A Zn atom (in C2H5Zn; bonded to C, and to 2 O of the surface) of the adsorbed product of the step O-H* + ZnEt2 → O-ZnEt* + C2H6 on OH/H-terminated GaAs(110) (one OH on each top-layer Ga, one H on each top-layer As) (coverage 0.74 per nm²) was studied in r2SCAN+rVV10 (remark: the surface is metastable, as it has a lower form; the product may have lower forms), where its bond length Zn-C equals 1.94 Å, its shortest bond length Zn-O (to the surface) equals 1.81 Å, its longest bond length Zn-O (to the surface) equals 2.21 Å and its height above the adsorbate-free surface's top heavy atom equals 1.0 Å.

Within r2SCAN+rVV10//rev-vdW-DF2, MeCp-precovered Rh(111) (1.9 ligands/nm²) with adsorbed CH3OH (1.57 nm² cell) (remark: the same calculation in rev-vdW-DF2 missed its lab check on clean surfaces; the slab's lower magnetic state isn't used; the clean surface's cell may differ in width; it binds differently on the clean surface) is found to have a change in adsorption energy from the clean surface (positive if weaker) of 0.23 eV.

*Mo(NH3)(PF3) → *Mo(PF3) + *NH3 on β-Mo2N(001) (Mo/N-terminated) was studied in optB88-vdW//rev-vdW-DF2 (remark: this method puts whole depositions too far uphill; the program warned about an electronic state), where its reaction energy (each species adsorbed separately) equals -0.34 eV.

the reaction AlClI3* → AlClI2* + I* on Al/Cu-terminated θ-CuAl2(101) was studied in r2SCAN+rVV10//rev-vdW-DF2 (remark: this method puts whole depositions too far uphill), where its reaction energy (each species adsorbed separately) equals -1.17 eV.

Within r2SCAN, an O atom (bonded to 2 Ga and 1 Zn; 2.87 Å from the defect) at an O vacancy (charge 0; the missing O was bonded to 2 Ga and 1 Zn; nearest metals Ga at 1.5 Å, Ga at 1.5 Å, Zn at 2.3 Å, Ga at 2.9 Å and Ga at 3.3 Å) in non-crystalline Ga-Zn oxide of metal composition Ga:Zn = 2:1 (remark: such values missed their lab check; a learned potential made the glass) is found to have a quadrupole coupling C_Q of ¹⁷O of 5.17 MHz and a field-gradient asymmetry η of 0.07.

Interstitial As in wurtzite GaN (P63mc) (charge +3) was studied in HSE06, where its distance from As to N (the 4th nearest N) equals 2.57 Å and its stretching force constant between As and N (the 4th nearest N) equals 0.2 eV/Å².

The reaction Br* + H* → HBr(g) (recombinative desorption) at two top atoms that face each other across a trough (Si-Br and Ge-H) on otherwise H-covered Si(110) (1.25 nm² cell) was studied in r2SCAN+rVV10, where its change in the cell's outward dipole (after the step, with any gaseous product gone, from the surface before the step) equals 0.08 e Å.

Within PBE0-D3(BJ) on r2SCAN+rVV10 geometries, the reaction Si-O + HBr → Si-Br + H-O of one molecule with one Si-O bond in amorphous carbon-doped silicon oxide (SiCOH) with a methyl/Si molar ratio of one third (represented by Si30C10O55H30) (at one 1.65 Å bond picked for a low transition state, with the attacked Si bonded to 3 O and 1 C, and the leaving O to 2 Si at an angle of 122° to the bond) (remark: not checked against measurements; the glass is a bond-switching model) is found to have an energy of the molecule beside the bond before it reacts (relative to the free gas and the empty glass) of -0.48 eV.